First-principles data

rev-vdW-DF2 gives the Al(CH$_{3}$)$_{2}$Cl adsorbate on the Al$_{3}$Sc(111) slab with mixed Al–Sc termination and a pre-existing I adlayer of 5.2 atoms/nm² (slab area 1.16 × 10⁻¹⁴ cm² per cell) (remark: the layer rearranges into a higher form than its reference, and a lower one may exist) a minimum adsorbate–surface Cl–Sc distance of 2.61 angstrom, an Al–C bond length in the adsorbate of 1.96 angstrom and an Al–Cl bond length in the adsorbate of 2.28 angstrom.